amorphous TiO2 with 4.1 OH per nm², reaction O-H* + MoCl5 → O-MoCl4* + HCl at a full inhibitor layer of aniline (bound by aniline + OH* → C6H6N* + H2O; 2.7 per nm²), less one molecule per cell,, 1.46 nm² cell, gas at 10 Pa by transition-state theory on r2SCAN+rVV10 (remark: not checked against measurements; from a constrained structure, not a true saddle; one patch of a glass that a learned potential made; the products lie above the transition state; with estimated vibrations) => common logarithm of the net per-site reaction rate in s⁻¹ at 250 °C, competition from other reactions ignored 4.1, common logarithm of the net per-site reaction rate in s⁻¹ at 400 °C, competition from other reactions ignored 4.1, common logarithm of the net per-site reaction rate in s⁻¹ at 550 °C, competition from other reactions ignored 4.0
aqueous complex formation ([Sn(H2O)5]^2+ + HPO4^2- = [Sn(HPO4)(H2O)3] + 2 H2O), ligand, in any protonation state: phosphate by DLPNO-CCSD(T)/CBS//B3LYP-D4 plus ωB97M-V/SMD solvation with no outer waters (remark: the same calculation in ωB97M-V/SMD missed its lab check; the method's mean absolute error on like measurements is 9.5 log units) => lg K for complex formation at 25 °C 22.7